Calculated properties

crystal	space group	system	method	remark	result	experimental value
tetragonal LaIr₂In₂	P4/nmm	face: (0 0 1)	r²SCAN	-	weighted surface energy of the Wulff shape 1.03 J m-2; fraction of the Wulff shape covered by the predominant {hkl} family 28 %; flatness of the equilibrium crystal shape 1; elongation ratio of the Wulff shape 1.18; degree of sphericity of the equilibrium crystal habit 0.97; ΔE_f (5 nm particle) -0.313 eV per atom	-
tetragonal ZrMoN	P4/nmm	-	r2SCAN+rVV10	-	weighted surface energy of the Wulff shape 2.20 J m-2; fraction of the Wulff shape covered by the predominant {hkl} family 51 %; flatness of the equilibrium crystal shape 1.33; elongation ratio of the Wulff shape 1; degree of sphericity of the equilibrium crystal habit 0.82; ΔE_f (5 nm particle) -1.059 eV per atom	-
Li2ZnSnTe4	I-42m	face: (0 0 1)	r²SCAN	with most of the surface rearranged	weighted surface energy of the Wulff shape 0.34 J m-2; fraction of the Wulff shape covered by the predominant {hkl} family 36 %; flatness of the equilibrium crystal shape 1.01; elongation ratio of the Wulff shape 1; degree of sphericity of the equilibrium crystal habit 0.96; ΔE_f (5 nm particle) -0.577 eV per atom	-
Ni2MnGa	Fm-3m	-	r²SCAN	-	weighted surface energy of the Wulff shape 1.676 J m-2; flatness of the equilibrium crystal shape 1; elongation ratio of the Wulff shape 1; degree of sphericity of the equilibrium crystal habit 0.92; ΔE_f (5 nm particle) -0.215 eV per atom	-
SrZrGe2O7	P21/c	-	r²SCAN	with most of the surface rearranged	weighted surface energy of the Wulff shape 1.01 J m-2; flatness of the equilibrium crystal shape 1.2; elongation ratio of the Wulff shape 1.155; degree of sphericity of the equilibrium crystal habit 0.89; ΔE_f (5 nm particle) -2.540 eV per atom	-
monoclinic Sc₅Ru	C2/m	-	r2SCAN+rVV10	-	weighted surface energy of the Wulff shape 1.45 J m-2; fraction of the Wulff shape covered by the predominant {hkl} family 15 %; flatness of the equilibrium crystal shape 1.15; elongation ratio of the Wulff shape 1.12; degree of sphericity of the equilibrium crystal habit 0.95; ΔE_f (5 nm particle) 0.038 eV per atom	-
tetragonal ordered Mg₀.₂₅Cd₀.₂₅Zn₀.₅Te	I4̄	-	r2SCAN+rVV10	-	weighted surface energy of the Wulff shape 0.42 J m-2; fraction of the Wulff shape covered by the predominant {hkl} family 67 %; flatness of the equilibrium crystal shape 1.01; elongation ratio of the Wulff shape 1; degree of sphericity of the equilibrium crystal habit 0.90; ΔE_f (5 nm particle) -0.535 eV per atom	-
monoclinic Lu₂V₂O₇	C2/m	-	r2SCAN+rVV10	-	weighted surface energy of the Wulff shape 1.20 J m-2; fraction of the Wulff shape covered by the predominant {hkl} family 24 %; flatness of the equilibrium crystal shape 1.01; elongation ratio of the Wulff shape 1.253; degree of sphericity of the equilibrium crystal habit 0.92; ΔE_f (5 nm particle) -3.112 eV per atom	-
tetragonal ordered Ba₀.₅Ca₀.₅Te₂	I422	-	r2SCAN+rVV10	-	weighted surface energy of the Wulff shape 0.45 J m-2; flatness of the equilibrium crystal shape 1.16; elongation ratio of the Wulff shape 1; degree of sphericity of the equilibrium crystal habit 0.93; ΔE_f (5 nm particle) -1.161 eV per atom	-
rhombohedral ZrNbC₂	R3̄m	-	GGA-PBEsol	-	weighted surface energy of the Wulff shape 1.701 J m-2; fraction of the Wulff shape covered by the predominant {hkl} family 100 %; flatness of the equilibrium crystal shape 1; elongation ratio of the Wulff shape 1; degree of sphericity of the equilibrium crystal habit 0.81; ΔE_f (5 nm particle) -0.611 eV per atom	-
orthorhombic ScHf₃Si₄	Pmm2	-	r2SCAN+rVV10	-	weighted surface energy of the Wulff shape 1.92 J m-2; fraction of the Wulff shape covered by the predominant {hkl} family 53 %; flatness of the equilibrium crystal shape 1.072; elongation ratio of the Wulff shape 1.11; degree of sphericity of the equilibrium crystal habit 0.91; ΔE_f (5 nm particle) -0.605 eV per atom	-
rhombohedral Ti₃VC₄	R3̄m	-	r²SCAN	-	weighted surface energy of the Wulff shape 1.59 J m-2; fraction of the Wulff shape covered by the predominant {hkl} family 100 %; flatness of the equilibrium crystal shape 1; elongation ratio of the Wulff shape 1; degree of sphericity of the equilibrium crystal habit 0.81; ΔE_f (5 nm particle) -0.730 eV per atom	-
orthorhombic GaSbO₄	Cmmm	-	LDA	-	weighted surface energy of the Wulff shape 1.27 J m-2; fraction of the Wulff shape covered by the predominant {hkl} family 49 %; flatness of the equilibrium crystal shape 2.199; elongation ratio of the Wulff shape 1.07; degree of sphericity of the equilibrium crystal habit 0.82; ΔE_f (5 nm particle) -1.798 eV per atom	-
stannite-type Cu₂CdSnSe₄	-	face: (0 0 1)	r²SCAN	-	weighted surface energy of the Wulff shape 0.39 J m-2; fraction of the Wulff shape covered by the predominant {hkl} family 30 %; flatness of the equilibrium crystal shape 1.6; elongation ratio of the Wulff shape 1; degree of sphericity of the equilibrium crystal habit 0.91; ΔE_f (5 nm particle) -0.373 eV per atom	-
cubic Mg₄Pd₅Sb₄	P4̄3m	-	r2SCAN+rVV10	-	weighted surface energy of the Wulff shape 1.124 J m-2; flatness of the equilibrium crystal shape 1; elongation ratio of the Wulff shape 1; degree of sphericity of the equilibrium crystal habit 0.96; ΔE_f (5 nm particle) -0.458 eV per atom	-
monoclinic Zr₅As₂Te₄	C2/m	-	r2SCAN+D4	-	weighted surface energy of the Wulff shape 0.67 J m-2; fraction of the Wulff shape covered by the predominant {hkl} family 41 %; flatness of the equilibrium crystal shape 1.44; elongation ratio of the Wulff shape 1.03; degree of sphericity of the equilibrium crystal habit 0.84; ΔE_f (5 nm particle) -1.033 eV per atom	-
matlockite-type NdOCl	-	-	r2SCAN+rVV10	-	weighted surface energy of the Wulff shape 0.73 J m-2; fraction of the Wulff shape covered by the predominant {hkl} family 47 %; flatness of the equilibrium crystal shape 2.444; elongation ratio of the Wulff shape 1; degree of sphericity of the equilibrium crystal habit 0.82; ΔE_f (5 nm particle) -3.348 eV per atom	-
Zr2N	I41/amd	-	r²SCAN	-	weighted surface energy of the Wulff shape 1.975 J m-2; fraction of the Wulff shape covered by the predominant {hkl} family 45 %; flatness of the equilibrium crystal shape 1; elongation ratio of the Wulff shape 1.02; degree of sphericity of the equilibrium crystal habit 0.90; ΔE_f (5 nm particle) -1.106 eV per atom	-
tetragonal Sc₄GaTe	P4/nmm	-	r2SCAN+rVV10	-	weighted surface energy of the Wulff shape 1.23 J m-2; fraction of the Wulff shape covered by the predominant {hkl} family 34 %; flatness of the equilibrium crystal shape 1.081; elongation ratio of the Wulff shape 1; degree of sphericity of the equilibrium crystal habit 0.95; ΔE_f (5 nm particle) -0.498 eV per atom	-
rhombohedral ScTi₂N₂	R3̄m	-	r²SCAN	-	weighted surface energy of the Wulff shape 1.67 J m-2; fraction of the Wulff shape covered by the predominant {hkl} family 89.8 %; flatness of the equilibrium crystal shape 1; elongation ratio of the Wulff shape 1.11; degree of sphericity of the equilibrium crystal habit 0.82; ΔE_f (5 nm particle) -1.517 eV per atom	-
orthorhombic Y₅Pd₂Te₂	Cmce	-	GGA-PBEsol	-	weighted surface energy of the Wulff shape 0.84 J m-2; fraction of the Wulff shape covered by the predominant {hkl} family 39 %; flatness of the equilibrium crystal shape 1.603; elongation ratio of the Wulff shape 1.01; degree of sphericity of the equilibrium crystal habit 0.90; ΔE_f (5 nm particle) -0.846 eV per atom	-
hexagonal Ti₃SnN₂	P6₃/mmc	-	GGA-PBEsol	-	weighted surface energy of the Wulff shape 1.53 J m-2; fraction of the Wulff shape covered by the predominant {hkl} family 54.6 %; flatness of the equilibrium crystal shape 1; elongation ratio of the Wulff shape 1.2; degree of sphericity of the equilibrium crystal habit 0.94; ΔE_f (5 nm particle) -1.283 eV per atom	-
tetragonal CuZn₂AlSe₄	I4̄	face: (1 0 1)	r2SCAN+rVV10	-	weighted surface energy of the Wulff shape 0.65 J m-2; elongation ratio of the Wulff shape 1; degree of sphericity of the equilibrium crystal habit 0.89; ΔE_f (5 nm particle) -0.662 eV per atom; area fraction of {101} facets in the Wulff shape 0.0 %	-
tetragonal Sr₃Ga₂O₆	I4/mmm	-	r²SCAN	-	weighted surface energy of the Wulff shape 0.91 J m-2; fraction of the Wulff shape covered by the predominant {hkl} family 36 %; flatness of the equilibrium crystal shape 1.159; elongation ratio of the Wulff shape 1; degree of sphericity of the equilibrium crystal habit 0.91; ΔE_f (5 nm particle) -2.548 eV per atom	-
rhombohedral YHf₃N₄	R3̄m	-	GGA-PBEsol	-	weighted surface energy of the Wulff shape 1.591 J m-2; fraction of the Wulff shape covered by the predominant {hkl} family 96 %; flatness of the equilibrium crystal shape 1.01; elongation ratio of the Wulff shape 1; degree of sphericity of the equilibrium crystal habit 0.81; ΔE_f (5 nm particle) -1.722 eV per atom	-
YWN2	C2/m	-	r²SCAN	-	weighted surface energy of the Wulff shape 1.18 J m-2; fraction of the Wulff shape covered by the predominant {hkl} family 65 %; flatness of the equilibrium crystal shape 1.068; elongation ratio of the Wulff shape 1; degree of sphericity of the equilibrium crystal habit 0.81; ΔE_f (5 nm particle) -0.914 eV per atom	-
Cu	Fm-3m	-	r²SCAN	-	weighted surface energy of the Wulff shape 1.69 J m-2; fraction of the Wulff shape covered by the predominant {hkl} family 52 %; flatness of the equilibrium crystal shape 1; elongation ratio of the Wulff shape 1; degree of sphericity of the equilibrium crystal habit 0.95; ΔE_f (5 nm particle) 0.152 eV per atom	mean surface energy = 1.65 J/m²
orthorhombic TiAl₂	Cmmm	-	r²SCAN	-	weighted surface energy of the Wulff shape 1.679 J m-2; flatness of the equilibrium crystal shape 1.06; elongation ratio of the Wulff shape 1.06; degree of sphericity of the equilibrium crystal habit 0.91; ΔE_f (5 nm particle) -0.250 eV per atom	-
CuNiPdO4	P4122	-	r²SCAN	-	weighted surface energy of the Wulff shape 1.099 J m-2; flatness of the equilibrium crystal shape 1.02; elongation ratio of the Wulff shape 1; degree of sphericity of the equilibrium crystal habit 0.92; ΔE_f (5 nm particle) -0.693 eV per atom	-
cubic Li₂PdSn	F4̄3m	-	r2SCAN+rVV10	-	weighted surface energy of the Wulff shape 1.013 J m-2; flatness of the equilibrium crystal shape 1; elongation ratio of the Wulff shape 1; degree of sphericity of the equilibrium crystal habit 0.95; ΔE_f (5 nm particle) -0.458 eV per atom	-
tetragonal CaHf₄N₅	I4/m	-	r²SCAN	-	weighted surface energy of the Wulff shape 1.45 J m-2; flatness of the equilibrium crystal shape 1.07; elongation ratio of the Wulff shape 1; degree of sphericity of the equilibrium crystal habit 0.82; ΔE_f (5 nm particle) -1.682 eV per atom	-
orthorhombic Zr₃Ni₄Si₄	Immm	-	r²SCAN	-	weighted surface energy of the Wulff shape 2.094 J m-2; fraction of the Wulff shape covered by the predominant {hkl} family 52 %; flatness of the equilibrium crystal shape 1.09; elongation ratio of the Wulff shape 1.04; degree of sphericity of the equilibrium crystal habit 0.93; ΔE_f (5 nm particle) -0.675 eV per atom	-